According to LC-ωPBE-D3(BJ)/SMD//B3LYP-D4, Ge–Ge bond scission by NH2O⁻ in water for the germanium model cluster GeH2(OH)–GeH3 (3 further explicit waters, etchant at 1 mol/L, associative path) (remark: this method missed its lab check; the change with temperature is unreliable; ωB97M-V's barriers for Ge and SiGe are far above those from measured etch rates) has a base-10 logarithm of the per-bond Eyring rate in s⁻¹ at 80 °C and an etchant concentration of 1 mol L⁻¹ of -1.4. According to LC-ωPBE-D3(BJ)/SMD//B3LYP-D4, the reaction of H3PO4 with Sc(OH)2(H2O)–OSc(OH)2(H2O) (model compound for Sc2O3) that cleaves the Sc–O linkage in aqueous solution (3 further explicit waters, etchant at 1 mol/L, a path on which the metal first binds the new group) (remark: this method missed its lab check; the change with temperature is unreliable; the metal has fewer neighbors than in many solids, so may react far more easily than its film; the metal may hold too few waters; ωB97M-V's barriers on metals are below measured ones; forms with a further bridge, which can be much lower, were left out) has a base-10 logarithm of the per-bond Eyring rate in s⁻¹ at 80 °C and an etchant concentration of 1 mol L⁻¹ of 5.9 and a base-10 logarithm of the per-bond Eyring rate in s⁻¹ at 160 °C and an etchant concentration of 1 mol L⁻¹ of 7.2.